Compound, Symmetry, System, Functional, avg. in-plane stress (+ = tension) [GPa]
orthorhombic HfCoGe, Pnma, "(001) biaxial strain, ε = -2.4%", DFT (r2SCAN), -7.073
In2Si2O7, Fd-3m, "+2% biaxial strain in the (001) plane, other dimensions held", DFT (PBEsol), 10.66
tetragonal CdSe (cadmium(II) selenide), P42/mnm, "(100) biaxial strain, ε = +4.5%", DFT (r2SCAN), 2.542
monoclinic Zn2GaAl, C2/m, "(001) biaxial strain, ε = +1.2%", DFT (r2SCAN), 0.818
cubic Co2FeAl, Fm-3m, "(110) biaxial strain, ε = +0.8%", DFT (r2SCAN), 3.414
tetragonal V7Rh, I4/mmm, "(001) biaxial strain, ε = -2%", DFT (r2SCAN), -7.652
triclinic C17H15NO4, P1, "(001) biaxial strain, ε = -2%", r2SCAN+D3(BJ), -0.272
monoclinic AuCuO, P21/m, "ε_biax = +1% in the (100) plane, all other strains zero", DFT (r2SCAN), 2.283
tetragonal Ti4NbCo5, P4/mmm, "ε_biax = -2.4% in the (100) plane, all other strains zero", DFT (PBEsol), -10.68
trigonal In2AlN2As, P3m1, "(0001) biaxial strain, ε = +2%", GAM, 2.829
tetragonal LaNd2SnO, P4/mmm, "(001) biaxial strain, ε = -1%", DFT (PBEsol), -2.013
PoSe3, Im-3m, +2.25% biaxial strain in the (001) plane, MS0, 2.982
hexagonal-diamond germanium, P63/mmc, "ε_biax = +4.5% in the (11-20) plane, all other strains zero", MS-PBEl, 6.239
Sn3Ge12Si, R3m, -1.6% biaxial strain in the (0001) plane, DFT (PBEsol), -2.342
PdNi2, P-3m1, +0.75% biaxial strain in the (0001) plane, DFT (PBEsol), 2.881
cubic FeZn6, Fm-3m, "ε_biax = +3% in the (111) plane, all other strains zero", DFT (PBEsol), 6.432